{"formula": "the reaction N2O* → N2* + O* on Ir(111) precovered with 7.8 CO per nm²", "case": "1.03 nm² cell", "xc": "r²SCAN+rVV10//rev-vdW-DF2", "remark": "the same calculation in rev-vdW-DF2 missed its lab check on clean surfaces' barriers", "reverse reaction barrier with respect to separately adsorbed products [eV]": 2.21, "apparent activation barrier, referenced to the gas-phase reactant [eV]": -0.38, "TS energy shift, covered minus clean surface, gas-referenced [eV]": 0.31}
{"formula": "bond-breaking step Si₂H₆* → SiH₃SiH₂* + H* on oxygen-precovered ruthenium (101̄5), 8.9 O nm⁻²", "case": "lateral cell area: 1.35 nm²", "xc": "r²SCAN+rVV10//rev-vdW-DF2", "remark": "the same calculation in rev-vdW-DF2 missed its lab check on clean surfaces' barriers; the layer rearranges into a higher form than its reference, and a lower one may exist; an adsorbate has partly split; an adsorbed state may be short-lived; the search may have missed a lower arrangement of the layer; the barrier may be too low, as DFT didn't follow the whole path", "reverse reaction barrier with respect to separately adsorbed products [eV]": 1.52}
{"formula": "dissociation of adsorbed Si₃H₈ into SiH₃SiH₂SiH₂* and H* on Si-terminated Mo₃Si(110) bearing 3.7 N(CH₃)₂ per nm²", "case": "lateral cell area: 1.35 nm²", "xc": "r²SCAN+rVV10//rev-vdW-DF2", "remark": "the same calculation in rev-vdW-DF2 missed its lab check on clean surfaces' barriers; the layer rearranges into a higher form than its reference, and a lower one may exist; the search may have missed a lower arrangement of the layer", "reverse reaction barrier with respect to separately adsorbed products [eV]": 0.60, "apparent activation barrier, referenced to the gas-phase reactant [eV]": -1.53, "TS energy shift, covered minus clean surface, gas-referenced [eV]": 0.53}
{"formula": "elementary step SiH₂Cl₂* → SiHCl₂* + H* on the Si termination of NbSi₂(101̄2) at 6.5 nm⁻² Br precoverage", "case": "lateral cell area: 1.53 nm²", "xc": "r²SCAN+rVV10//rev-vdW-DF2", "remark": "the same calculation in rev-vdW-DF2 missed its lab check on clean surfaces' barriers; the surface itself rearranges; the layer rearranges into a higher form than its reference, and a lower one may exist", "reverse reaction barrier with respect to separately adsorbed products [eV]": 0.89, "apparent activation barrier, referenced to the gas-phase reactant [eV]": 0.95}
{"formula": "the reaction SiH2I2* → SiHI2* + H* on Si-terminated IrSi(011) (axes b < a < c) precovered with 5.1 F per nm²", "case": "1.57 nm² cell", "xc": "rev-vdW-DF2", "remark": "this method missed its lab check on clean surfaces' barriers; the saddle is mainly another motion than the bond's breaking", "reverse reaction barrier with respect to separately adsorbed products [eV]": 1.82}
{"formula": "reaction H2* → 2 H* on Ni-terminated δ-Ni2Si(100) (axes b < a < c) precovered with 13.4 Si per nm²", "case": "lateral cell area: 1.05 nm²", "xc": "r²SCAN+rVV10//rev-vdW-DF2", "remark": "the same calculation in rev-vdW-DF2 missed its lab check on clean surfaces' barriers; the surface itself rearranges", "reverse reaction barrier with respect to separately adsorbed products [eV]": 2.51}
{"formula": "H₂O* → OH* + H* on Cp-precovered Mo(321) (2.4 Cp/nm²)", "case": "lateral cell area: 1.67 nm²", "xc": "r²SCAN+rVV10//rev-vdW-DF2", "remark": "the same calculation in rev-vdW-DF2 missed its lab check on clean surfaces' barriers; the layer rearranges into a lower form than its reference; the layer has a lower arrangement that the search missed", "reverse reaction barrier with respect to separately adsorbed products [eV]": 2.29}
{"formula": "SiH₃CH₃* → CH₃* + SiH₃* over NiSi(111) terminated by Ni and Si, cyclopentadienyl precoverage 1.9 nm⁻²", "case": "lateral cell area: 1.54 nm²", "xc": "RPBE//rev-vdW-DF2", "remark": "only an estimate, as no saddle converged", "reverse reaction barrier with respect to separately adsorbed products [eV]": 2.38, "apparent activation barrier, referenced to the gas-phase reactant [eV]": 1.40}
{"formula": "reaction SiN(CH3)2* → N(CH3)2* + Si* on Ru/Si-terminated CsCl-type RuSi(110) precovered with 14.4 Si per nm²", "case": "lateral cell area: 0.97 nm²", "xc": "r²SCAN+rVV10//rev-vdW-DF2", "remark": "the same calculation in rev-vdW-DF2 missed its lab check on clean surfaces' barriers; the surface itself rearranges; an adsorbed state may be short-lived", "reverse reaction barrier with respect to separately adsorbed products [eV]": 0.78}
{"formula": "HI* → H* + I* on CH₂CHCH₂-precovered Rh(111) (3.0 CH₂CHCH₂/nm²)", "case": "lateral cell area: 1.01 nm²", "xc": "rev-vdW-DF2", "remark": "this method missed its lab check on clean surfaces' barriers; the saddle is mainly another motion than the bond's breaking", "reverse reaction barrier with respect to separately adsorbed products [eV]": 2.16}